Calculated properties

crystal; space group; system; theory; remark; result; experiment
tetragonal Cr2Mn3Al; P4/mmm, no. 123; (001) biaxial strain, ε = -1.5%; HSEsol; -; theoretical energy gap 0.00 eV; -
InSnP; F-43m; -; DFT-r2SCAN; -; "volumetric mass density 5.363 g/cm³; mean nearest-neighbour distance 2.985 angstrom; cell length a 6.894 angstrom; average of the 4 shortest interatomic distances from the P site 2.985 angstrom"; -
monoclinic ordered LuGaSi0.5Ge1.5O7; C2/m, no. 12; -; AM05; -; average electron effective mass 0.31 m0; -
Mg3ZnGe4O12; C2; -; DFT-PBEsol; -; "reciprocal of the direction-averaged inverse hole effective mass 1.941 m0; Hill shear modulus 63.07 GPa; E_Hill 161.7 GPa; maximum phonon frequency at Γ (simulation cell) 826.9 cm-1; formation energy referenced to the C2/c phases of MgGeO3 and ZnGeO3 0.378 meV per atom; isotropic Poisson ratio (VRH) 0.281"; -
rhombohedral In3Ga3AlSb7; R3m, no. 160; -; HSE12; -; theoretical lowest direct bandgap 0.573 eV; -
orthorhombic Pb4SnS3Se2; Imm2, no. 44; (100) biaxial strain, ε = -1%; DFT-r2SCAN; -; "E_strained − E_unstrained 1.781 meV per atom; half-trace of the in-plane stress tensor (compression negative) -1.064 GPa"; -
VS2; P63mc; -; BEEF-vdW; doubtful: it relaxed to a cell whose proportions differ from the given one's by over 8%; net magnetization 0.19 μB/atom; -
tetragonal RuPdSi2; P4/mmm, no. 123; -; DFT-HSE06; -; "D(E) averaged from about 0.2 eV below to about 0.2 eV above E_F 0.257 states/eV per atom; Fermi velocity averaged over the Fermi surface 7.441 10⁵ m/s"; -
hexagonal BaNi3Cu2; P6/mmm, no. 191; -; HSE12s; without LO-TO splitting; ω_max(Γ) 254 cm-1; -
alpha-cristobalite GeO2; -; +2.25% [100] uniaxial strain; r2SCAN+D3(BJ)-ATM; -; theoretical lowest direct bandgap 4.173 eV; unstrained GeO2 (rutile, P42/mnm): band gap = 4.68 eV
rhombohedral CoNi3Te8; R-3, no. 148; -; PBEsol+DMFT; -; "maximum PM-phase persistent d-shell moment 0.157 Bohr magnetons; instantaneous d-shell moment (maximum over sites) 1.361 Bohr magnetons; quasiparticle mass renormalisation 1.301"; -
orthorhombic NiB; Pnma, no. 62; -; DFT-r2SCAN; -; "S-wave velocity of the polycrystalline material 4.109 km s⁻¹; Debye temperature derived from elastic moduli 685.8 K"; -